Simulation summary

At the r²SCAN level, AlLuGa2S6 (#146) (remark: doubtful: two programs disagree under PBEsol) shows an average nearest-neighbor distance ⟨d_NN⟩ of 2.376 angstrom.

At the HSE06 level, SrCu2Te2 (I4/mmm) (+2.4% uniaxial strain along [100], other dimensions held) shows an average nearest-neighbor distance ⟨d_NN⟩ of 2.854 angstrom, a shortest center-to-vertex distance in the Cu coordination polyhedron of 2.684 angstrom and a maximum first-shell Cu–neighbour separation r_max of 2.990 angstrom.

At the r²SCAN level, PbCdAg2S2Se2 (#42) (strained +1.2% in shear between [100] and [010]) shows an average nearest-neighbor distance ⟨d_NN⟩ of 2.563 angstrom, a shortest center-to-vertex distance in the Pb coordination polyhedron of 2.572 angstrom and a maximum first-shell Pb–neighbour separation r_max of 2.661 angstrom.

At the PBEsol level, dibarium nitride (#129) (remark: doubtful) shows an average nearest-neighbor distance ⟨d_NN⟩ of 2.442 angstrom and a mean bond length between the N site and its 5 nearest neighbours of 2.658 angstrom.

At the r²SCAN level, SnAg5 (#5) (-3% biaxial strain parallel to (100), zero out-of-plane strain) shows an average nearest-neighbor distance ⟨d_NN⟩ of 2.859 angstrom, a shortest center-to-vertex distance in the Sn coordination polyhedron of 2.865 angstrom and a maximum first-shell Sn–neighbour separation r_max of 2.942 angstrom.

According to r²SCAN, Ru3Nb2La (#123) (+2.4% biaxial strain parallel to (100), zero out-of-plane strain) has an average nearest-neighbor distance ⟨d_NN⟩ of 2.757 angstrom, a shortest center-to-vertex distance in the Ru coordination polyhedron of 2.637 angstrom and a maximum first-shell Ru–neighbour separation r_max of 3.244 angstrom.

According to HSE06, CuRbCs4O2Te (#123) (strained +2.25% in shear between [110] and [001]) has an average nearest-neighbor distance ⟨d_NN⟩ of 2.688 angstrom, a shortest center-to-vertex distance in the Cu coordination polyhedron of 1.799 angstrom and a maximum first-shell Cu–neighbour separation r_max of 1.799 angstrom.

At the HSE06 level, Cd4HgSe4Te (#44) (with the lattice vectors of HgZn4Se4Te) shows an average nearest-neighbor distance ⟨d_NN⟩ of 2.533 angstrom and a mean bond length between the Cd site and its 4 nearest neighbours of 2.553 angstrom.

At the r²SCAN level, InGaPSb (Pmm2) (+3% biaxial strain in the (100) plane, other dimensions held) shows an average nearest-neighbor distance ⟨d_NN⟩ of 2.580 angstrom, a shortest center-to-vertex distance in the Ga coordination polyhedron of 2.490 angstrom and a maximum first-shell Ga–neighbour separation r_max of 2.692 angstrom.

According to PBEsol, SnInZn (#129) (with the lattice vectors of ZnInGa) has an average nearest-neighbor distance ⟨d_NN⟩ of 2.662 angstrom and a mean bond length between the Sn site and its 8 nearest neighbours of 2.834 angstrom.

According to r²SCAN, TiSnO3 (#11) (with the lattice vectors of PbTiO3) has an average nearest-neighbor distance ⟨d_NN⟩ of 1.900 angstrom and a mean bond length between the Sn site and its 5 nearest neighbours of 2.476 angstrom.

According to r²SCAN, CoWZrSi2 (#119) (+3% biaxial strain parallel to (110), zero out-of-plane strain) has an average nearest-neighbor distance ⟨d_NN⟩ of 2.533 angstrom, a shortest center-to-vertex distance in the Zr coordination polyhedron of 2.904 angstrom and a maximum first-shell Zr–neighbour separation r_max of 2.976 angstrom.

According to HSE06, α-cristobalite SiO2 (P41212) (+1% biaxial strain in the (001) plane, other dimensions held) has an average nearest-neighbor distance ⟨d_NN⟩ of 1.608 angstrom, a shortest center-to-vertex distance in the O coordination polyhedron of 1.608 angstrom and a maximum first-shell O–neighbour separation r_max of 1.608 angstrom.

At the r²SCAN level, Rb2SCl6 (#225) (with the lattice vectors of Rb2SeCl6) shows an average nearest-neighbor distance ⟨d_NN⟩ of 2.611 angstrom and a mean bond length between the S site and its 6 nearest neighbours of 2.338 angstrom.

According to r²SCAN, silver plumbite (#15) (+2.4% biaxial strain parallel to (010), zero out-of-plane strain) has an average nearest-neighbor distance ⟨d_NN⟩ of 2.139 angstrom, a shortest center-to-vertex distance in the Ag coordination polyhedron of 2.108 angstrom and a maximum first-shell Ag–neighbour separation r_max of 2.122 angstrom.

According to r²SCAN, β-Si3N4 (P63/m) (+2% uniaxial strain along [0001], other dimensions held) has an average nearest-neighbor distance ⟨d_NN⟩ of 1.737 angstrom, a shortest center-to-vertex distance in the Si coordination polyhedron of 1.734 angstrom and a maximum first-shell Si–neighbour separation r_max of 1.754 angstrom.

According to r²SCAN, CdLa2SiO6 (R-3) (on the lattice of MgLa2SiO6) has an average nearest-neighbor distance ⟨d_NN⟩ of 1.903 angstrom and a mean bond length between the Cd site and its 6 nearest neighbours of 2.137 angstrom.

According to PBEsol, dithallium telluride (#12) (with the lattice vectors of In2Te) has an average nearest-neighbor distance ⟨d_NN⟩ of 3.105 angstrom and a mean bond length between the Tl site and its 6 nearest neighbours of 3.211 angstrom.

According to r²SCAN, AuPd2Sc3 (#123) (with the lattice vectors of Sc3Pd2Ni) has an average nearest-neighbor distance ⟨d_NN⟩ of 2.802 angstrom and a mean bond length between the Au site and its 8 nearest neighbours of 2.847 angstrom.

At the r2SCAN+D3(BJ) level, Ti3SeS5 (#146) (with the lattice vectors of Zr3SeS5) shows an average nearest-neighbor distance ⟨d_NN⟩ of 2.488 angstrom and a mean bond length between the Ti site and its 6 nearest neighbours of 2.506 angstrom.

According to r²SCAN, Rh3NaB (#191) (with the lattice vectors of NaPt3B) has an average nearest-neighbor distance ⟨d_NN⟩ of 2.275 angstrom and a mean bond length between the Rh site and its 2 nearest neighbours of 2.152 angstrom.

At the r²SCAN level, CuIrCa (#74) (with the lattice vectors of CaIrPd) shows an average nearest-neighbor distance ⟨d_NN⟩ of 2.771 angstrom and a mean bond length between the Cu site and its 12 nearest neighbours of 2.920 angstrom.

According to r²SCAN, NiHg (#221) (-2.25% biaxial strain parallel to (001), zero out-of-plane strain) has an average nearest-neighbor distance ⟨d_NN⟩ of 2.653 angstrom, a shortest center-to-vertex distance in the Hg coordination polyhedron of 2.653 angstrom and a maximum first-shell Hg–neighbour separation r_max of 2.653 angstrom.

According to r²SCAN, AlGaP2 (#160) (+1.5% biaxial strain parallel to (0001), zero out-of-plane strain) has an average nearest-neighbor distance ⟨d_NN⟩ of 2.378 angstrom, a shortest center-to-vertex distance in the Ga coordination polyhedron of 2.379 angstrom and a maximum first-shell Ga–neighbour separation r_max of 2.395 angstrom.

At the rev-vdW-DF2 level, GaInS2 (#8) (with the lattice vectors of InGaSe2) shows an average nearest-neighbor distance ⟨d_NN⟩ of 2.451 angstrom and a mean bond length between the S site and its 3 nearest neighbours of 2.519 angstrom.

At the r²SCAN level, fcc copper (+1.5% biaxial strain parallel to (110), zero out-of-plane strain) shows an average nearest-neighbor distance ⟨d_NN⟩ of 2.528 angstrom, a shortest center-to-vertex distance in the Cu coordination polyhedron of 2.528 angstrom and a maximum first-shell Cu–neighbour separation r_max of 2.566 angstrom.

According to HSE06, GaAg2BO4 (#82) (+1.5% biaxial strain parallel to (001), zero out-of-plane strain) has an average nearest-neighbor distance ⟨d_NN⟩ of 1.777 angstrom, a shortest center-to-vertex distance in the Ag coordination polyhedron of 2.394 angstrom and a maximum first-shell Ag–neighbour separation r_max of 2.492 angstrom.

At the r²SCAN level, IrVGe (#216) (with the lattice vectors of VCoGe) shows an average nearest-neighbor distance ⟨d_NN⟩ of 2.368 angstrom and a mean bond length between the Ir site and its 8 nearest neighbours of 2.368 angstrom.

At the r²SCAN level, InRhNiHf (#216) (with the lattice vectors of HfRuRhIn) shows an average nearest-neighbor distance ⟨d_NN⟩ of 2.779 angstrom and a mean bond length between the Ni site and its 8 nearest neighbours of 2.779 angstrom.

At the r²SCAN level, Pd2AgSn (P4/mmm) (remark: doubtful) shows an average nearest-neighbor distance ⟨d_NN⟩ of 2.799 angstrom.

At the rVV10 level, zinc thiogallate (#12) (with the lattice vectors of NiGa2S4) shows an average nearest-neighbor distance ⟨d_NN⟩ of 2.294 angstrom and a mean bond length between the Zn site and its 6 nearest neighbours of 2.491 angstrom.

At the HSE06 level, ZnCu2SiSSe3 (#8) (+1.6% biaxial strain parallel to (001), zero out-of-plane strain) shows an average nearest-neighbor distance ⟨d_NN⟩ of 2.294 angstrom, a shortest center-to-vertex distance in the Se coordination polyhedron of 2.308 angstrom and a maximum first-shell Se–neighbour separation r_max of 2.536 angstrom.